First-principles data

Within LDA, HfMnAuRh [F-43m] is found to have an E_form of -0.24 eV atom⁻¹.

Within AM05, AgScSrTe3 [Cmcm, #63] (remark: doubtful: it includes the strain energy of another functional's geometry) is found to have an E_form of -1.07 eV atom⁻¹.

Within r2SCAN, In2LaRbI6 [R3, #146] (remark: without LO-TO splitting) is found to have a highest Γ-point phonon frequency of 127 cm^-1.

Within WC, In2RhIr [Fm-3m, #225] is found to have a near-Fermi-level density of states (DOS, window half-width ≈ 0.2 eV) of 0.589 states/eV per atom and a Fermi-surface average of v_F of 3.941 10⁵ m/s.

Within LDA, AlTaB [Cmcm, #63] is found to have a near-Fermi-level density of states (DOS, window half-width ≈ 0.2 eV) of 0.342 states/eV per atom.

Within HSEsol, rhombohedral perovskite NbKO3 (uniaxially strained by +1.5% along [1-100]) is found to have a calculated minimum direct band gap of 4.318 eV.

InAlPSb [Cm, #8] was studied in PBEsol, where its m_h* (harmonic average over directions) equals 0.140 m_e, its Hill-averaged shear modulus G_H equals 30.15 GPa, its E_Hill equals 77.48 GPa, its highest Gamma-point phonon wavenumber of the calculated cell equals 417.7 cm^-1, its mixing energy relative to Al2PSb and In2PSb in the Cm structure equals -6.003 meV per atom and its isotropic Poisson ratio (VRH) equals 0.285.

WNb2Al [P4/mmm] was studied in r2SCAN, where its E_form equals -0.15 eV atom⁻¹.